Calculated properties

Within MACE-MPA-0 (machine-learned potential), the In_Y (q = 0) defect in ZrIn₃Y₃Te₈ (R3̄m, no. 166) (30-atom supercell, elemental reference states) is found to have an E_f of 3.07 eV. Within DFT-PBEsol, the Mg_Sr (q = 0) defect in Al₂AgMgSr (Imm2, no. 44) (25-atom supercell, elemental reference states) is found to have an E_f of 1.59 eV. The V_Si (q = 0) defect in Al₄PtSi (P4/mmm, no. 123) (24-atom supercell, elemental reference states) was studied in PET-OMat-S (machine-learned potential), where its E_f equals 1.15 eV. Within DFT-HSE06, the Hf_Ni (q = 0) defect in NiHfGe₂ (P4/nmm, no. 129) (32-atom supercell, elemental reference states) (remark: doubtful: it includes the strain energy of another functional's geometry) is found to have an E_f of 1.10 eV. Within DFT-r2SCAN, the V_Mg (q = 0) defect (site 2 of 3) in NiCrMg₆O₈ (P4/mmm, no. 123) (32-atom supercell, elemental reference states) (remark: doubtful) is found to have an E_f of 2.52 eV. Within SevenNet-l3i5 (machine-learned potential), the V_Sc (q = 0) defect (site 2 of 2) in FeSc₃C₃ (Cmcm, no. 63) (28-atom supercell, elemental reference states) is found to have an E_f of 5.22 eV. The V_S (q = 0) defect in shandite-type Sn₂Co₃S₂ (28-atom supercell, elemental reference states) was studied in DFT-PBEsol, where its E_f equals 2.64 eV. The V_Al (q = 0) defect (site 3 of 3) in Al₃Rh₄Ti (P4/mmm, no. 123) (32-atom supercell, elemental reference states) was studied in r2SCAN+rVV10, where its E_f equals 2.12 eV. The Vac_V (q = 0) defect (next to 6 N) in V₂Ti₃CN₄ (I4mm, no. 107) (50-atom supercell, elemental reference states) was studied in DFT-HSE06 (remark: doubtful: it includes the strain energy of another functional's geometry), where its E_f equals 1.23 eV. The V_Cd (q = 0) defect (site 3 of 5) in Cd₅PbS₆ (Pm, no. 6) (24-atom supercell, elemental reference states) was studied in DFT-HSE06 (remark: doubtful: it includes the strain energy of another functional's geometry), where its E_f equals 3.80 eV. Within DFT (LDA), the V_Al (q = 0) defect (13-fold site) in Al₃Co (Cmcm, no. 63) (Co-rich limit, 24-atom supercell) (remark: doubtful: it includes the strain energy of another functional's geometry) is found to have an E_f of 1.33 eV. The Nᵢ (q = 0) defect in Ta₄CN (C2/m, no. 12) (36-atom supercell, elemental reference states) was studied in PET-OMat-S (machine-learned potential), where its E_f equals -1.33 eV. The V_In (q = 0) defect (site 3 of 3) in ordered In₀.₅Ga₀.₁₂₅Al₀.₃₇₅P (Cm, no. 8) (32-atom supercell, elemental reference states) was studied in DFT-PBEsol, where its E_f equals 3.06 eV. The Csᵢ (q = 0) defect in BiCs₂Cl₅ (I4mm, no. 107) (32-atom supercell, elemental reference states) was studied in SevenNet-0 (machine-learned potential), where its E_f equals -2.41 eV. Within DFT-HSE06, the Si_Ge (q = 0) defect in ordered Si₀.₅Ge₀.₂₅Sn₀.₂₅ (I2₁2₁2₁, no. 24) (32-atom supercell, elemental reference states) (remark: doubtful: it includes the strain energy of another functional's geometry) is found to have an E_f of 0.10 eV. Within r2SCAN+SOC, the V_Sn (q = 0) defect (9-fold site) in Sn₃RhLa (I4mm, no. 107) (25-atom supercell, elemental reference states) (remark: doubtful: it includes the strain energy of another functional's geometry) is found to have an E_f of 1.63 eV.